* VO(OH)2 [C2/c]: r2SCAN+U+rVV10 percent a-axis strain at 1% volumetric strain 0.43, axial strain ε_b (%) at a volume strain of 1% 0.26, percentage lattice strain Δc/c at 1% volume dilatation 0.21
* NdMg₁₂ [I4/mmm, tetragonal]: r2SCAN electron-phonon coupling strength 0.21, partial λ of the lowest three phonon branches relative to λ_tot 18 %, superconducting T_c without 4f moments 0.00 K, anisotropic superconducting T_c neglecting 4f magnetic moments 0.00 K, renormalized Sommerfeld coefficient γ_0(1 + λ_ep) 13 mJ/(K² mol of formula units), total DOS at the Fermi level (both spins) 0.34 per eV per atom
* Nb₂Sn [I4/mmm, tetragonal]: PBEsol + spin-orbit coupling electron-phonon resistivity at 300 K 23.0 micro-ohm cm
* RuAsP [Pmn21]: r2SCAN total (electronic + ionic) dielectric constant 30.1
* Ba₄InTaO₈ [Cmmm, orthorhombic]: r2SCAN electronic part of the relative permittivity (ε_el) 4.09, ionic dielectric constant 20.0, index of refraction 2.02, linear birefringence 0.028, sub-bandgap reflectance 0.114, electronic polarizability α_e 28.1 Å³ per formula unit
* Cu₂InAlSe₂S₂ [P1, triclinic]: r2SCAN + spin-orbit coupling (remark: The undoped crystal's own electrons and holes change the coefficient by 10 μV/K or more up to 10¹⁸ per cm³ at 900 K, and the second set's often at heavier doping and lower temperature too. Those values hang on the gap, and on giving electrons and holes the same relaxation time. r2SCAN usually makes a gap too narrow. HSE06 gives these bands a gap of 1.71 eV) intrinsic carrier density at 600 K 4.8e+15 cm⁻³, intrinsic carrier density at 900 K 2.1e+17 cm⁻³
* Sr2BiVO6 [Cmc21]: r2SCAN (remark: signs depend on the cell's orientation) linear EO (Pockels) coefficient r13 2.10 pm/V, linear EO (Pockels) coefficient r23 1.26 pm/V, linear EO (Pockels) coefficient r42 1.04 pm/V, linear EO (Pockels) coefficient r51 0.74 pm/V, linear EO (Pockels) coefficient r33 -0.28 pm/V
* Sr4TiRuO8 [Cmmm]: r2SCAN theoretical smallest direct gap 0.17 eV
* Sr₂ScTaS₆ [P2₁/c, monoclinic]: HSE06 + spin-orbit coupling intrinsic σ/τ at 900 K 0.00037 ×10¹⁸ per Ω m s
* LiScGeO₄ [Pnma, orthorhombic], p-type carriers: HSE06 + spin-orbit coupling thermopower S with 1e+18 carriers/cm³ at room temperature 682 μV/K, thermopower S with 1e+19 carriers/cm³ at room temperature 484 μV/K, thermopower S with 1e+20 carriers/cm³ at room temperature 289 μV/K, thermopower S with 1e+21 carriers/cm³ at room temperature 120 μV/K
* Zn₅SeS₄ [P3m1, trigonal], p-type carriers: HSE06 + spin-orbit coupling thermopower S with 1e+18 carriers/cm³ at 900 K 559 μV/K, thermopower S with 1e+19 carriers/cm³ at 900 K 364 μV/K, thermopower S with 1e+20 carriers/cm³ at 900 K 192 μV/K, thermopower S with 1e+21 carriers/cm³ at 900 K 69 μV/K
* AgC₂O₂ [P2₁/c, monoclinic]: r2SCAN + spin-orbit coupling undoped Seebeck coefficient α at 900 K (scattering rate ∝ DOS) -914 μV/K